Calculated properties

r2SCAN with HSE06 band edges gives the Rb vacancy (V$_{\mathrm{Rb}}$) in ReNa$_{3}$Rb$_{2}$O$_{6}$ (C2/m) a transition level above valence band (+3/+2) of 0.39 eV, a transition level below conduction band (+3/+2) of 3.15 eV, a transition level above valence band (+2/+1) of 0.79 eV, a transition level below conduction band (+2/+1) of 2.75 eV, a transition level above valence band (0/-1) of 1.52 eV and a transition level below conduction band (0/-1) of 2.02 eV.
r²SCAN gives a random mixed crystal of Sc$_{0.75}$Ti$_{0.25}$Pd$_{2}$In (Fm$\bar{3}$m) a mixing energy of -2.2 meV/atom, an interaction parameter of -0.047 eV per shared site, a density of 9.03 g/cm³ and a volume above Vegard's law of 0.0 %.